Calculations on polar Pca2₁ HfO2 containing Mg on 6.25% of cation sites together with compensating O-site vacancies on 3.12% of O sites (biaxially strained (+2%) (001) film, one Hf30Mg2O62 special quasi-random supercell, monodomain state, direction 1 the long axis and direction 3 the polar axis, with P measured from fluorite) with r2SCAN (remark: not checked against measurements) yield an e33 of -1.39 C/m2, an e31 of -2.49 C/m2, an e32 of -1.44 C/m2, an e15 of -0.41 C/m2 and an e24 of 0.41 C/m2.
With HSE06, we obtain for Li at an interstitial site (Li(i)) in h-boron nitride (remark: a lower state may be missing; a further charge may be stable; this method missed its lab check) a maximum stable charge state of 1 e and a minimum stable charge state of 0.00 e.
With r2SCAN, we obtain for a Zn atom (bonded to 5 O; 3.69 Å from the defect) at an O vacancy holding one H (charge +1; as H on metal; the missing O was bonded to 1 In and 2 Zn; nearest metals Zn at 1.8 Å, In at 2.0 Å, Zn at 2.8 Å, Zn at 2.9 Å and Zn at 3.0 Å) in a-InGaZnO (In:Ga:Zn = 1:1:2) (remark: such values missed their lab check; a learned potential made the glass; the sign means little, as η is near 1) an electric quadrupole interaction constant C_Q(⁶⁷Zn) of -31.3 MHz and an asymmetry parameter η of the electric field gradient tensor of 1.
With RPBE//rev-vdW-DF2, we obtain for CH3NCH2 adsorbed on Al/Ir-terminated IrAl(110) (remark: the same calculation in rev-vdW-DF2 missed its lab check on binding energies) a harmonic free energy of adsorption at 10 Pa and 200 °C of 0.76 eV, a harmonic free energy of adsorption at 10 Pa and 300 °C of 1.04 eV and a harmonic free energy of adsorption at 10 Pa and 400 °C of 1.32 eV.
Calculations on an As-for-Y substitution (As(Y)) in YAG (yttrium aluminum garnet) with r²SCAN with HSE06 band edges (remark: a charge may not be stable; the host's gap may be too narrow) yield a (2+/+) thermodynamic transition level above the valence band edge of 1.50 eV, a (2+/+) thermodynamic transition level below the conduction band edge of 4.76 eV, a (+/0) thermodynamic transition level above the valence band edge of 1.66 eV and a (+/0) thermodynamic transition level below the conduction band edge of 4.59 eV.
Calculations on Al,Ta-codoped polar orthorhombic ZrO2 (Pca2₁) with 12.5% Al and 12.5% Ta on the cation sites (stress-free, Zr24Al4Ta4O64 SQS supercell, one configuration) with PBEsol yield a one third of the trace of the static dielectric tensor at fixed strain of 27.3, an ε_11^S (static, a = long axis) of 20.8, a b-axis static k value at fixed strain of 30.0 and an ε_c at fixed strain (static, polar axis) of 31.0.
Calculations on a Zn atom (neighbours O at 1.93, 1.95, 1.96 and 2.05 Å; nearest metal Zn at 3.02 Å; 2.3 Å from the defect) at interstitial H (charge +1; as a hydroxyl; nearest metals Zn at 2.3 Å, In at 2.6 Å, In at 2.8 Å, In at 2.9 Å and Zn at 3.2 Å) in amorphous In-Zn-O with In:Zn = 1:2 with HSE06 on r²SCAN geometries (remark: such values missed their lab check; a learned potential made the glass) yield an electric quadrupole interaction constant C_Q(⁶⁷Zn) of 16.7 MHz and an asymmetry parameter η of the electric field gradient tensor of 0.50.
With rev-vdW-DF2//r²SCAN+rVV10, we obtain for the reaction O-H* + Si2Cl6 → O-Si(SiCl3)Cl2* + HCl (first ligand exchange; SiCl3 = trichlorosilyl) on amorphous SiO2 with 4.1 OH/nm² (1.45 nm² slab cell) (remark: r2SCAN+rVV10 missed its lab check on barriers; one patch of a glass that a learned potential made) an activation energy from the adsorbed state of 0.84 eV, a ΔE_TS with reactants at infinite separation as reference of 0.14 eV, a ΔE‡_rev (adsorbed products) of 1.00 eV and an overall energy barrier including desorption (largest rise from any state to a later one) of 0.84 eV.
With r²SCAN ΔSCF on r²SCAN+rVV10 geometries, we obtain for a C atom (in C6H16NSi; bonded to 3 H and C; one of 4 alike) of reacted SiH3(NiPr2) (split into C6H16NSi (on Mo) and H (on Mo)) on bare (110)-oriented molybdenum surface (adsorbate coverage of 0.89 per nm²) (remark: its lab check passed, but had no case like this; other products may be lower; a charge-transfer final state, so the main line may lie higher) a C 1s core-level binding energy relative to E_F (calibrated against one experimental peak) of 284.64 eV.
Calculations on one Ni atom on substrate-free monolayer 1H-MoTe2 with an isolated O_Te point defect in the top Te sublayer (adsorbed state reached from the upper face, periodic substrate layer of 63 atoms) with HSE06+rVV10 on r²SCAN+rVV10 geometries yield an ε_HOMO relative to E_vac on the atom's side of -5.31 eV and an energy of the lowest unoccupied state referenced to the atom-side vacuum level of -3.93 eV.
Calculations on oxygen vacancy in amorphous indium–gallium oxide (In:Ga atomic ratio 3:1) (averaged over the O sites of 2 In + 2 Ga type) with r2SCAN (remark: a learned potential made the glass; not checked against measurements) yield a ΔE relative to the O-site average, q = +2 of 0.04 eV.
With harmonic transition-state theory on optB88-vdW//rev-vdW-DF2, we obtain for the reaction Rh(cod)(Cp)* + O* → Rh(cyclo[CH2CH2CHCHCH2CHCHCH])(Cp)* + OH* on Rh(111) precovered with 5.1 O per nm² (1.57 nm² cell, cod: 1,5-cyclooctadiene) (remark: the same calculation in rev-vdW-DF2 missed its lab check on clean surfaces' barriers; may be too fast, as any rise to the separated fragments isn't counted) a log10 of the site-normalized forward rate constant in s⁻¹ at unit coverages, 200 °C of 0.6, a log10 of the site-normalized forward rate constant in s⁻¹ at unit coverages, 300 °C of 2.7 and a log10 of the site-normalized forward rate constant in s⁻¹ at unit coverages, 400 °C of 4.2.